Computed values

In2AlGaO6 in R3 / r2SCAN (remark: doubtful: it includes the strain energy of another functional's geometry) / alloy formation enthalpy from the R32 parent compounds InGaO3 and InAlO3 -1.211 meV/atom